Computed values

Formula	Symmetry	System	Theory	Magnetic moment [μ_B/atom]
Rh2O3(II)-type iron(III) oxide	Pbcn, orthorhombic	(100) face, 10.3 Å thick	GGA-PBEsol	0.67